Simulation summary

The (112̄0) surface plane of HgP₂ (mercury phosphide) in P6₃/mmc (4.9 Å thick film) was studied in r2SCAN meta-GGA, where its IP equals 4.9 eV.